Calculated properties

## Hg2Zn3S4Se (Imm2), (010) surface, 7.9 Å film
DFT-PBEsol results
calculated smallest direct gap: 0.977 eV

## ZrO2 (P42/nmc), (100) surface, 5.4 Å film
DFT-PBE results
calculated smallest direct gap: 2.580 eV
expt.: ZrO2 (tetragonal, P42/nmc): smallest direct gap = 5.87 eV (film, nanostructure, 5 nm layers in Al2O3 nanolaminate, Al2O3 absorption subtracted, optical transmission and reflection)

## Cd5S2Se2Te (I-4m2), (100) surface, 4.3 Å film
DFT (r2SCAN) results
calculated smallest direct gap: 1.885 eV

## Al₃P₂As (I4̄m2, No. 119)
HSE06@PBE results
calculated smallest direct gap: 2.604 eV